Calculated properties

## orthorhombic Al3B5N8 (Imm2), at 3 gigapascals
optB88-vdW results
volume: 8.8 Å³ per atom

## tetragonal Ca2AsVO6 (I4/m)
PBE results
density of states within about 0.2 eV of the Fermi level: 0.412 states/eV per atom
spin polarisation near the Fermi level: 96.13 %
largest spin moment on one atom: 1.758 μB

## WSiO4 (I-4m2)
PBE results
remark: doubtful
hole mass (harmonic mean over directions): 2.348 m_e

## monoclinic Ge3Si3N8 (Pm), (001) biaxial strain, ε = +1.5%
r2SCAN results
longest distance from Si to its first shell of neighbours: 1.799 Å
strain normal to the (001) plane: -1.142 %

## face-centered cubic Pd
GFN1-xTB (tight binding) results
bulk modulus: 149 GPa
measured: bulk modulus 193.06 GPa (cubic, 298 K)

## Cd2SSe (R3m), R3m order with 12% unlike pairs
Stillinger-Weber (force field) results
energy relative to the R3m order with 25% unlike pairs: -0.002 meV/atom

## trigonal Cd2Hg2S3Te (P3m1)
PBE results
lowest optical phonon at the zone centre (negative if imaginary): 20.74 cm⁻¹

## orthorhombic Ti3VO8 (Cmmm), (100) biaxial strain, ε = -2.4%
PBEsol results
longest distance from Ti to its first shell of neighbours: 1.967 Å
strain normal to the (100) plane: 0.891 %